First-principles data

tetragonal KTb3Ni8As8 [P4/mmm, #123] | DFT-r2SCAN | shear modulus: 37 GPa | Young's modulus: 95 GPa
orthorhombic Cs3AsS4 [Pnma, #62], (101) surface plane | r2SCAN+rVV10 | surface energy: 0.3 J/m²